Simulation summary

According to PBEsol, rhombohedral VLiF3 (space group R-3) (-1% equibiaxial strain in (0001)) has a theoretical E_g (direct) of 2.062 eV. According to B3LYP, trigonal AlScYN3 (space group P3m1) has a theoretical E_g (direct) of 3.116 eV.